Simulation summary

- MnFePdNi (space group P4mm): SevenNet-0 (machine-learned potential) arithmetic mean of the Voigt and Reuss shear moduli 47.84 GPa, Young's modulus (Voigt–Reuss–Hill average) 122.3 GPa, elastic stiffness constant C11 169.9 GPa, elastic stiffness constant C12 38.68 GPa, elastic stiffness constant C13 74.55 GPa, elastic stiffness constant C33 115.6 GPa